{"compound": "BaCa2F6", "space_group": "C2/m", "method": "DFT-r2SCAN", "band gap pressure coefficient [meV/GPa]": 45.4, "theoretical volumetric deformation potential of the energy gap [eV]": -1.83, "theoretical direct-gap volume deformation potential aV [eV]": -1.83, "modulus of hydrostatic compression [GPa]": 40.3}
{"compound": "In3SrZn", "space_group": "Cmcm", "method": "DFT-r2SCAN", "L*": 81, "redness (a*)": 3, "CIELAB yellow-blue coordinate b*": -6, "CIE 1976 a,b chroma": 7}
{"compound": "Fe6Ga6Mg", "space_group": "Immm", "method": "DFT-r2SCAN", "mean atoms-in-molecules (AIM) basin volume for Mg [Å^3]": 5.9, "mean atoms-in-molecules (AIM) basin volume for Fe [Å^3]": 12.8, "mean atoms-in-molecules (AIM) basin volume for Ga [Å^3]": 16.5}
{"compound": "I4PbRa", "space_group": "C2/m", "method": "r2SCAN+rVV10 shifted to the HSE06 gap", "589 nm refractive index along an indicatrix axis inclined at 22° to a": 2.18, "n (λ = 589 nm, E at 10° to c)": 2.24, "refractive index nb at 589 nm": 2.28}
{"compound": "double perovskite FeIrO6Sr2", "space_group": "C2/m", "method": "r2SCAN+U", "g(EF) [per eV per atom]": 0.23}
{"compound": "AlSiZr2", "space_group": "Amm2", "method": "DFT-r2SCAN", "interband ε2 averaged over 800–2500 nm": 21}
{"compound": "Bi4GaIn3", "space_group": "P-43m", "method": "r2SCAN+rVV10", "principal component of the electric field gradient at the indium site [×10²¹ V/m²]": 5.89, "EFG asymmetry parameter η at the In site": 0.00, "unsigned quadrupole coupling constant (QCC) of In [MHz]": 110, "highest nuclear quadrupole resonance frequency of indium [MHz]": 18.3, "principal component of the electric field gradient at the gallium site [×10²¹ V/m²]": 0.00, "principal component of the electric field gradient at the bismuth site [×10²¹ V/m²]": 35.7}
{"compound": "AsB3O6", "space_group": "C2/c", "method": "DFT-r2SCAN", "2p-projected electron count per B site in the occupied bands": 1.1, "band center ε_2p − E_VBM of occupied B states [eV]": -5.83, "4s-projected electron count per As site in the occupied bands": 1.6, "band center ε_4s − E_VBM of occupied As states [eV]": -7.05, "4p-projected electron count per As site in the occupied bands": 1.6, "band center ε_4p − E_VBM of occupied As states [eV]": -4.29}
{"compound": "F6LiRb2Rh", "space_group": "R-3m", "method": "r2SCAN shifted to the HSE06 gap", "static index of refraction (electronic only)": 1.56, "high-frequency dielectric constant": 2.44, "n(589 nm)": 1.57, "static electronic birefringence": 0.014, "birefringence Δn at 589 nm": 0.016, "Abbe's number": 60}
{"compound": "B6BiFeO18Sr6", "space_group": "R-3", "method": "r2SCAN+U", "mean Fe spin moment together with the spin it induces in its surroundings [μ_B]": 5}
{"compound": "CaP12Ru4 skutterudite", "method": "DFT-r2SCAN", "elastic shear modulus [GPa]": 96.9, "modulus of elasticity in tension [GPa]": 244, "Poisson ratio": 0.26, "crystal density [g/cc]": 5.18, "modulus of hydrostatic compression [GPa]": 168, "universal anisotropy": 0.07}
{"compound": "BaF4OV", "space_group": "Fdd2", "method": "r2SCAN + spin-orbit coupling", "spin magnetization [T]": 0.12}
{"compound": "ScPd7As2", "space_group": "I4/mmm", "method": "DFT-r2SCAN", "3d-projected electron count per Sc site in the occupied bands": 1.6, "scandium 3d band centre (filled states only, Fermi level at zero) [eV]": -2.88, "4d-projected electron count per Pd site in the occupied bands": 9.2, "palladium 4d band centre (filled states only, Fermi level at zero) [eV]": -3.35, "4s-projected electron count per As site in the occupied bands": 1.6, "arsenic 4s band centre (filled states only, Fermi level at zero) [eV]": -12.27}
{"compound": "AlCa2Rh", "space_group": "R3m", "method": "r2SCAN+rVV10", "principal component of the electric field gradient at the aluminum site [×10²¹ V/m²]": 3.48, "EFG asymmetry parameter η at the Al site": 0.00, "unsigned quadrupole coupling constant (QCC) of Al [MHz]": 12.3, "highest nuclear quadrupole resonance frequency of aluminum [MHz]": 3.70}
{"compound": "Cs4O12SrU3", "space_group": "Im-3m", "method": "DFT-r2SCAN", "NN U–O separation [Å]": 1.93, "NN Sr–O separation [Å]": 2.52, "NN Cs–O separation [Å]": 3.15}
{"compound": "IrP4", "space_group": "P21/c", "system": "193Ir Mössbauer effect", "method": "DFT-r2SCAN", "Ir isomer shift relative to Ir metal [mm/s]": 0.01}
{"compound": "InPd12Zn3", "space_group": "P4/mmm", "method": "DFT-r2SCAN", "L*": 83, "redness (a*)": 0.00, "CIELAB yellow-blue coordinate b*": 3, "CIE 1976 a,b chroma": 3}
{"compound": "C13H13Cl2CuN3OS", "space_group": "P-1", "method": "r2SCAN+rVV10 shifted to the HSE06 gap", "theoretical onset–gap separation (E_onset − E_gap) [eV]": 0.03, "direct absorption edge (α = 10 μm⁻¹) [eV]": 4.50, "optical absorption coefficient for vertical transitions at a wavelength of 589 nm [per μm]": 0.00, "photovoltaic efficiency limit of a 0.5 μm film from direct optical transitions [%]": 8.6}
{"compound": "As4La6Sn", "space_group": "Cmcm", "method": "r2SCAN+rVV10", "mean atoms-in-molecules (AIM) charge on La [e]": 1.49, "mean atoms-in-molecules (AIM) charge on Sn [e]": -1.92, "mean atoms-in-molecules (AIM) charge on As [e]": -1.75}
{"compound": "PtSeS", "space_group": "R-3m", "method": "r2SCAN+rVV10", "Pugh's ductility index (B/G)": 1.85, "longitudinal speed of sound [km s⁻¹]": 3.07, "shear sound velocity [km s⁻¹]": 1.72, "mean sound velocity vm [km s⁻¹]": 1.92, "characteristic Debye temperature Θ [K]": 207, "lower limit of lattice thermal conductivity [W m-1 K-1]": 0.48}
{"compound": "BaGa4Mg6", "space_group": "P-6m2", "method": "DFT-r2SCAN", "elastic shear modulus [GPa]": 33.4, "modulus of elasticity in tension [GPa]": 80.7, "Poisson ratio": 0.21, "crystal density [g/cc]": 3.82, "modulus of hydrostatic compression [GPa]": 45.9, "universal anisotropy": 0.37}
{"compound": "Cs2CuCl3", "space_group": "C2/c", "method": "r2SCAN+rVV10", "E_f [eV per atom]": -1.77}
{"compound": "Ag6Au", "space_group": "R-3m", "method": "DFT-r2SCAN", "absorptive part of the interband relative permittivity at 0.5 eV": 57, "absorptive part of the interband relative permittivity at 0.75 eV": 14, "absorptive part of the interband relative permittivity at 1 eV": 5.5, "absorptive part of the interband relative permittivity at 1.25 eV": 2.8, "absorptive part of the interband relative permittivity at 1.5 eV": 1.6, "absorptive part of the interband relative permittivity at 2 eV": 0.70}
{"compound": "ScRuAuZn", "space_group": "Pmmm", "method": "DFT-r2SCAN", "scandium 3d density of states at the Fermi energy per eV per scandium atom": 0.19, "ruthenium 4d density of states at the Fermi energy per eV per ruthenium atom": 0.31, "gold 5d density of states at the Fermi energy per eV per gold atom": 0.029, "zinc 3d density of states at the Fermi energy per eV per zinc atom": 0.006}